Calculated properties

When pirquitasite (AZTS) (I-4) (at 4 GPa) is calculated with HSE06, the cell parameter a is 5.737 Å, the unit-cell edge length c is 10.66 Å, the ρ is 4.998 g/cc, the avg. NN distance r_NN is 2.370 Å, the shortest Sn–X distance (X in the first shell) is 2.383 Å and the longest Sn–neighbour distance in the first coordination sphere is 2.383 Å. As measured, Ag2ZnSnS4 (pirquitasite, I-4) at ambient pressure has a density of 4.822 g/cm³ (X-ray density, natural mineral). As measured, Ag2ZnSnS4 (tetragonal, I-4) at ambient pressure has a = 5.776 Å.

We ran r2SCAN on Y2Ag2Se3S (Cm) and found that its cell parameter a is 15.26 Å, its length of lattice vector b is 4.164 Å, its unit-cell edge length c is 7.140 Å, its ρ is 5.410 g/cc, its avg. NN distance r_NN is 2.643 Å and its conventional unit-cell parameter β is 116.3 degrees.

When Si4GeSn3 (Pmm2) (at 1 GPa) is calculated with r2SCAN, the cell parameter a is 4.150 Å, the length of lattice vector b is 8.210 Å, the unit-cell edge length c is 5.901 Å, the ρ is 4.469 g/cc, the avg. NN distance r_NN is 2.477 Å and the shortest Ge–X distance (X in the first shell) is 2.454 Å.

When CaF2-type cobalt disilicide is calculated with r2SCAN, the cell parameter a is 5.315 Å, the ρ is 5.092 g/cc, the avg. NN distance r_NN is 2.301 Å, the shortest Co–X distance (X in the first shell) is 2.301 Å and the longest Co–neighbour distance in the first coordination sphere is 2.301 Å. When CoSi2 (Fm-3m) is measured, a = 5.367 Å (CaF2 type (C1), X-ray diffraction) and the density is 4.9 g/cm³ (cubic, 298 K).